Computed values

formula, system, theory, remark, result
unpassivated Al(111) surface, "reaction N2H4 → NHNH2* + H* (dissociative adsorption), 1.10 nm² surface cell", r2SCAN+rVV10, this method missed its lab check on barriers, Ea (relative to the adsorbed state) 1.01 eV; ΔE‡ measured from the infinitely separated reactants 0.08 eV; ΔE‡_rev 1.33 eV
H/Ge(111) at a coverage of one H on every top-layer Ge atom, "etch step (*Ge)2Ge(OH)2 + H2O(g) → (*Ge)Ge(OH)3 + *GeH (H2O breaking the Ge-Ge back bond; once the site has reacted with 1 H2O), 1.25 nm² surface cell", rev-vdW-DF2//r2SCAN+rVV10, r2SCAN+rVV10 missed its lab check on barriers, "forward barrier from the adsorbed state 1.54 eV; transition-state energy minus the sum of the isolated reactant energies 1.07 eV; backward activation energy Ea,b 0.77 eV"